Calculated properties

According to LAK on r2SCAN geometries, an In atom (neighbours O at 2.05, 2.06, 2.14, 2.24, 2.48 and 2.55 Å; nearest metal Ga at 3.05 Å; 2.73 Å from the defect) at interstitial H (charge +1; as a hydroxyl; nearest metals Zn at 2.3 Å, Ga at 2.6 Å, In at 2.6 Å, In at 2.7 Å and Ga at 2.9 Å) in amorphous 2:3:1 indium-gallium-zinc oxide (remark: such values missed their lab check, which had only other elements; a learned potential made the glass) has a quadrupole coupling C_Q of ¹¹⁵In of 176 MHz and a field-gradient asymmetry η of 0.65. According to rev-vdW-DF2//r2SCAN+rVV10, the reaction Ti(NMe2)4 → Ti(NMe2)3* + NMe2* (dissociative adsorption) on bare Au(111) facet (in-plane supercell area 1.16 nm²) (remark: r2SCAN+rVV10 missed its lab check on barriers; a lower path may exist) has an activation barrier (from the adsorbed state) of 0.90 eV, a transition-state energy (relative to the separated reactants) of -0.14 eV, a reverse barrier of 0.31 eV and an overall barrier (largest rise from any state to a later one) of 0.90 eV. At the HSE06 level, an O vacancy near the interface of HfO2 on In-terminated InP(001) (0.3 Å into the amorphous HfO2 from interface 1, the upper cation-terminated (001) face of InP against HfO2, at a site bonded to 1 Hf + 2 In) (remark: one site in one model; includes a wider rearrangement of the stack; not converged with the cell's size; a lower structure may be missing; this method missed its lab check) shows an effective correlation energy U (charge +1) of -1.18 eV. At the r2SCAN+rVV10 level, one Se atom on suspended monolayer hexagonal BN with a 21.8° tilt boundary composed of pentagon and heptagon rings that has N–N bonds (from-above landing site, relaxed defect with distinguishable upper and lower sides) (remark: bonds of the sheet break open) shows a height above the sheet's mid-plane of 1.91 Å, a Bader charge of Se of 0.73 e, a magnetic moment in the PAW sphere of Se of 0.00 μB, a shortest distance from the guest Se to the sheet's N of 1.83 Å, a largest displacement of an atom of the sheet of 2.83 Å and a net spin moment of 0.00 μB. According to HSE06-D3(BJ)//r2SCAN+rVV10, the reaction Sn(acnac)2* + F* + Hacnac(g) → Sn(acnac)3* + HF(g) (acnac = 4-iminopent-2-en-2-olate) at a top Sn atom (originally bonded to 5 O and 1 F) on fluorinated rutile SnO2(110), with 9.3 F per nm² (1.29 nm² cell) (remark: not checked against measurements; a state may be metastable; crowded by its periodic images; sensitive to the slab's thickness) has a reaction energy of the ligand's uptake of 0.61 eV. According to harmonic transition-state theory on optB88-vdW//rev-vdW-DF2, Ta(CH3O)4(NH2)* dissociation into Ta(CH3O)4* + NH2* on the nitrogen-terminated (10-11) surface of ε-TaN (remark: the same calculation in rev-vdW-DF2 missed its lab check on barriers) has a log10 of the backward rate constant in s⁻¹ (300 °C, per site at unit coverages) of -3.7. According to harmonic transition-state theory on optB88-vdW//rev-vdW-DF2, the reaction Si3H8* → SiH3SiH2* + SiH3* on Co/Si-terminated CoSi(100) precovered with 1.3 iPr-amd per nm² (1.56 nm² cell, iPr-amd: N,N'-diisopropylacetamidinate) (remark: the same calculation in rev-vdW-DF2 missed its lab check on clean surfaces' barriers) has a log10 of the backward rate constant in s⁻¹ (300 °C, per site at unit coverages) of 3.6 and a log10 of the reaction probability per collision from the gas (300 °C, if the layer doesn't block it) of 0.0. According to r2SCAN, a Ga atom (bonded to 4 O at 1.83 to 1.86 Å) in amorphous Ga-Zn oxide (Ga:Zn = 2:1) (defect-free, quenched sample 8) (remark: such values missed their lab check; a learned potential made the glass) has a quadrupole coupling C_Q of ⁷¹Ga of 10.0 MHz and a field-gradient asymmetry η of 0.57. At the level of a mean-field microkinetic model on r2SCAN+rVV10//rev-vdW-DF2 (worse than guessing on published processes), thermal ALD of MoSi2 on Mo/Si-terminated tetragonal MoSi2(110) from Mo(N(CH3)2)4, then Si2H6 (doses: 10 Pa for 2 s then 100 Pa for 10 s, with 5 s purges) (remark: this model missed its lab check; growth from the precursor alone may be false; the model has no sink for the precursor's carbon, so any that stays limits growth; saturation is unsure, as dense layers rebuild the surface; no growth of MoSi2, with solid SiC favoured; that may be false, as this functional puts deposition too far uphill) shows a net Mo growth per cycle (100 °C) of 0.00 atoms/nm², a net Si growth per cycle (100 °C) of 0.00 atoms/nm², a net Mo growth per cycle (200 °C) of 0.012 atoms/nm² and a net Si growth per cycle (200 °C) of 0.024 atoms/nm². According to r2SCAN, the F_O-Zr_Al associate in sapphire (aluminium oxide) (charge state -2) (remark: such values missed their lab check) has an initial-state O 1s binding-energy shift from the perfect crystal (one atom 2.3 Å from the defect's centre) of -1.21 eV, an initial-state O 1s binding-energy shift from the perfect crystal (one atom 2.5 Å from the defect's centre) of -1.05 eV, an initial-state O 1s binding-energy shift from the perfect crystal (one atom 2.6 Å from the defect's centre) of -1.05 eV, an initial-state O 1s binding-energy shift from the perfect crystal (one atom 2.7 Å from the defect's centre, the lower in value of 2 sorts there) of -1.18 eV, an initial-state O 1s binding-energy shift from the perfect crystal (one atom 2.7 Å from the defect's centre, the higher in value of 2 sorts there) of -1.12 eV and an initial-state O 1s binding-energy shift from the perfect crystal (one atom 3.1 Å from the defect's centre, the 3rd highest in value of 3 sorts there) of -1.01 eV. According to r2SCAN ΔSCF, a Ga atom (with a share of the trapped electrons; neighbours O at 1.92, 1.93 and 1.96 Å; nearest metal Ga at 2.39 Å; 3.39 Å from the defect) at interstitial H (charge -1; as a hydroxyl; nearest metals Ga at 2.5 Å, Ga at 2.5 Å, Ga at 2.5 Å, Zn at 2.6 Å and Ga at 3.2 Å) in amorphous oxide of Ga and Zn in the atomic ratio 5:1 (remark: not checked against measurements; a learned potential made the glass; metals trap two of the electrons; without the cell's charged background, about 0.2 eV higher per unit of positive charge) has a core-level Ga 2p binding-energy shift (relative to its element's mean in the defect-free film) of -0.14 eV. At the r2SCAN+rVV10//rev-vdW-DF2 level, H loss from adsorbed Ni(CH2CHCH2)2 to give Ni(CH2CHCH2)(CH2CHCH)* and H* on the Ni/Si termination of NiSi(111) after preadsorption of 5.2 Cl atoms nm⁻² (slab cell with a surface area of 1.16 nm²) (remark: the same calculation in rev-vdW-DF2 missed its lab check on clean surfaces' barriers; the barrier may be too high, as the path starts above the reactants' lowest state; the layer rearranges into a higher form than its reference, and a lower one may exist; the search may have missed a lower arrangement of the layer) shows an energy of the transition state relative to the gas-phase reactant of -0.69 eV. At the binary-encounter-Bethe (BEB) theory on G0W0 levels//ωB97X-D3(BJ) level, gaseous SF5Cl (name: chloropentafluorosulfur) (remark: this method missed its lab check) shows a peak total electron-impact ionization cross section of 11.1 Å². At the r2SCAN ΔSCF on r2SCAN+rVV10 geometries level, a Co atom (in C5H5Co; bonded to 5 C, and to 2 O of the surface) of the adsorbed product of the step O-H* + CoCp2 → O-Co(C5H5)* + CpH on hydroxylated monoclinic HfO2(-111), with 2.3 terminal OH and 2.3 bridging OH per nm² (coverage 0.76 per nm²) (remark: not checked against measurements; the product may have lower forms; less sure, as electrons probably drifted into a level that the hole pulls down; about the mean of a spin-split line; less sure for a transition metal in a compound) shows a core-level Co 2p3/2 binding-energy shift (relative to Co bonded to 7 C in gaseous CoCp(CO)2) of -1.71 eV and a final-state (screening) part of the Co 2p3/2 shift (relative to Co bonded to 7 C in gaseous CoCp(CO)2) of -1.04 eV. According to ωB97M-V//ωB97X-D3(BJ), the protolysis MoO2F2 + HN(CH3)2 → MoO2(N(CH3)2)F + HF (gas phase) (remark: this method missed its lab check on activation energies) has an activation enthalpy at 298 K (from separated reactants, singlet path) of 23.7 kJ/mol. At the RPBE on r2SCAN geometries level, chromium impurity atoms dissolved in molybdenum monocarbide [#187] (chemical potentials bounded by the elemental phases or spontaneous vacancy formation, competing compounds not considered) (remark: not checked against measurements) shows an equilibrium activation energy of diffusion as an interstitial, from its most stable site (Mo-rich) of 7.19 eV and an equilibrium activation energy of diffusion as an interstitial, from its most stable site (C-rich) of 7.56 eV. According to r2SCAN on HSE06 geometries, the Al_Hf-W_Hf associate in hafnium zirconate [#7] (polar orthorhombic phase, Hf and Zr in alternate (001) planes, charge -2, spin 3/2, about C1 symmetry, nucleus: Zr with 7 O at 2.04 to 2.24 Å, 3.39 Å from the atom with the most spin) (remark: not checked against measurements) has a quadrupole coupling eQVzz/h of ⁹¹Zr of 15.9 MHz. According to HSE06, the Cd_Ga-V_N associate in wurtzite gallium(III) nitride [#186] (charge +1, spin 1/2, about Cs symmetry, nucleus: Ga with 4 N at 1.89 to 1.96 Å, 3.18 Å from the atom with the most spin) (remark: this charge is never the stable one) has a net spin on the atom (in its Voronoi cell) of 0.001 electrons, a net s spin on the atom (in its PAW sphere) of 0.001 electrons and a net p spin on the atom (in its PAW sphere) of -0.001 electrons. At the ωB97M-V/SMD//B3LYP-D4 level, the cleavage of the Ge-H bond of Ge(SiH3)3-H (a cluster model of SiGe) by HF2⁻ with NH4⁺ in aqueous solution (extra explicit H2O: 3, etchant: 1 mol/L, preassociated, pathway: direct, no adduct) (remark: this method missed its lab check) shows an electronic energy of the reactant complex relative to the separated reactants of -28.9 kJ/mol, an electronic energy of the transition state relative to the separated reactants (2 Ge-F bonds form, Ge-H breaks and H transfer) of 86.6 kJ/mol and an electronic energy of the product complex relative to the separated reactants of -15.9 kJ/mol. At the r2SCAN level, an O atom (bonded to 4 Zn; 2.84 Å from the defect) at an O vacancy holding one H (charge -1; as H on metal; the missing O was bonded to 4 Zn; nearest metals Zn at 1.7 Å, Zn at 1.8 Å, Zn at 1.9 Å, Zn at 2.1 Å and Zn at 3.2 Å) in amorphous oxide of In and Zn in the atomic ratio 1:5 (remark: not checked against measurements; a learned potential made the glass; it may ionize in a larger cell; metals trap two of the electrons, and in HSE06 such forms are almost never as stable as charge +1; without the cell's charged background, about 0.2 eV higher per unit of positive charge; with the core hole its sign may differ) shows an initial-state O 1s binding-energy shift (relative to its element's mean in the defect-free film) of -0.49 eV and an initial-state O 1s binding-energy shift (relative to the same atom without the defect) of -0.05 eV. At the transition-state theory on r2SCAN+rVV10 level, the reaction O-La(C5H5)2* + H2O → O-La(C5H5)(OH)* + CpH (co-reactant's ligand exchange; following O-H* + LaCp3 → O-La(C5H5)2* + CpH; the grafted La is bonded to two O and two OH of the surface) on α-cristobalite SiO2(101) at a hydroxyl coverage of 4.9 nm⁻² (one OH per silanol Si) (A_cell = 1.63 nm²) (remark: this method missed its lab check on barriers; a lower path may exist) shows a log10 of the rate of crossing the barrier in s⁻¹ (from the gas at 1 Torr, per free site, 100 °C) of 1.0, a log10 of the rate of crossing the barrier in s⁻¹ (from the gas at 1 Torr, per free site, 200 °C) of 1.4, a log10 of the rate of crossing the barrier in s⁻¹ (from the gas at 1 Torr, per free site, 300 °C) of 1.7, a log10 of the rate of crossing the barrier in s⁻¹ (from the gas at 1 Torr, per free site, 400 °C) of 2.0, a log10 of the rate constant of crossing the barrier in s⁻¹ (from the adsorbed state, 100 °C) of 1.5 and a log10 of the rate constant of crossing the barrier in s⁻¹ (from the adsorbed state, 200 °C) of 4.1. At the rev-vdW-DF2 level, an ordered monolayer of the amine C8H19N (R-NH2 → RNH2*, R = octyl) on bare (110)-oriented tantalum surface (packing density 5.21 molecules/nm², 2 per supercell) shows a number of gauche bonds in the tails of 0 per cell, a mean number of bonds to the surface of 1 per molecule and a mean bond length from the molecule's N to the surface's Ta of 2.35 Å. At the r2SCAN+rVV10 level, TiO2:Ga,Mo (rutile, 2 Ga_Ti + 1 Mo_Ti in 16 f.u.) (space group Cm, lowest-energy configuration sampled, fully relaxed at zero pressure) (remark: not checked against measurements) shows a mean bond length of Ti of 1.949 Å, a shortest bond of Ti of 1.809 Å, an effective coordination number of Ti of 5.8, a largest displacement of Ti from its ideal site of 0.18 Å, a mean bond length of Ga of 1.970 Å and a shortest bond of Ga of 1.943 Å. According to r2SCAN, a Nb_Si center in ruthenium monosilicide [#221] (chemical potentials bounded by the elemental phases or spontaneous vacancy formation, competing compounds not considered) (remark: not checked against measurements; may not be converged with the cell's size) has a solution energy (Ru-rich, Nb from bulk Nb) of 0.65 eV and a solution energy (Si-rich, Nb from bulk Nb) of 0.92 eV. At the rev-vdW-DF2 level, adsorbed RuOF4 on Ru(0001) with preadsorbed Al at 13.8 atoms/nm² (slab cell with a surface area of 1.02 nm²) (remark: an adsorbed state may be short-lived; it may split as it lands) shows a net Bader charge on the adsorbate of -3.81 e, a work function change on adsorption of 1.20 eV and a highest harmonic wavenumber of the adsorbate of 605 cm-1. According to LAK on r2SCAN geometries, a metal with a share of the trapped electrons at an O vacancy (charge 0) in amorphous In-Ga-Zn oxide (In:Ga:Zn = 3:1:2) (remark: such values missed their lab check, which had only other elements; a learned potential made the glass; some sites may ionize in a larger cell; some sites include a lasting rearrangement of the glass) has a size of the quadrupole coupling C_Q of ¹¹⁵In (mean over 31 sites where that is In) of 238 MHz, a size of the quadrupole coupling C_Q of ¹¹⁵In (lowest of 31 sites where that is In) of 100 MHz, a size of the quadrupole coupling C_Q of ¹¹⁵In (highest of 31 sites where that is In) of 571 MHz, a scatter (1σ) of the size of the quadrupole coupling C_Q of ¹¹⁵In (over 31 sites where that is In) of 106 MHz, a size of the quadrupole coupling C_Q of ¹¹⁵In (mean over the 6 sites where it's bonded to 3 O) of 315 MHz and a size of the quadrupole coupling C_Q of ¹¹⁵In (mean over the 14 sites where it's bonded to 4 O) of 242 MHz. According to LC-ωPBE-D3(BJ)/SMD//B3LYP-D4, Ge–Si bond cleavage in GeH2(SiH3)-SiH3 (a cluster model of SiGe) by HF in aqueous solution (1 M etchant, no further explicit water, direct path not via an adduct) (remark: this method missed its lab check) has a Gibbs energy of the reactant complex relative to the separated reactants (25 °C) of 23.2 kJ/mol, a Gibbs energy of the transition state relative to the separated reactants (Ge-F forms, Ge-Si breaks and H transfer, 25 °C) of 200.2 kJ/mol and a Gibbs energy of the product complex relative to the separated reactants (25 °C) of -2.8 kJ/mol. According to r2SCAN, an O vacancy near the interface of HfO2/SiO2 on Si(001) (model 2) (a-SiO2, 1.6 Å from interface 3, the 2nd SiO2/HfO2 interface, 1 Hf + 2 Si nearest neighbours) (remark: one site in one model; shallow levels aren't counted) has a stable charge across the gap of Si of 0.00 e. According to r2SCAN+rVV10, Pd_5 on F-terminated TiN(111), F filling every site of the next N layer (remark: an idealized termination; this method missed its lab check; reactions weren't searched for, so a lower one may exist) has an energy of a form that breaks surface bonds, relative to the lowest intact form of -0.60 eV. At the RPBE//rev-vdW-DF2 level, H loss from adsorbed AlH(CH3)2 to give Al(CH3)2* and H* on the Al/Ir termination of IrAl(110) after preadsorption of 7.8 Cl atoms nm⁻² (slab cell with a surface area of 1.02 nm²) (remark: the saddle has no imaginary mode on a rigid slab; the layer rearranges into a higher form than its reference, and a lower one may exist; the clean surface was searched harder than the layer; the saddle is mainly another motion than the bond's breaking; it binds differently on the clean surface; the clean surface's value is doubtful) shows an energy of the transition state less that on the clean surface, both relative to the gas of 1.36 eV. According to TASK on r2SCAN geometries, selenium-doped silicon (Fd-3m) with a substitutional dopant concentration of 3.9×10²⁰ cm⁻³ (0.781 at.%) (non-SOC calculation, ordered array of neutral impurities, host at its undoped r2SCAN lattice constants) (remark: not checked against measurements; its carriers are neither clearly free nor bound) has a shift of the valence band edge on doping (aligned at the host's cores) of -0.047 eV, a spectral weight kept by the valence band edge of 98 % and a share of the valence band edge on Se of 0.8 %. At the r2SCAN level, an In atom (bonded to 5 O at 2.08 to 2.30 Å) in amorphous oxide of In and Zn in the atomic ratio 1:2 (quenched structure 4, no defects) (remark: such values missed their lab check, which had only other elements; a learned potential made the glass) shows a quadrupole coupling C_Q of ¹¹⁵In of -149 MHz and a field-gradient asymmetry η of 0.89.